Calculated properties

InBN<sub>2</sub> [No. 115]
functional: PET-OMAD-S (machine-learned potential)
remark: doubtful: the cell and its end members may not have kept one structure
energy of mixing from BN and InN in the F-43m structure: 598.2 meV/atom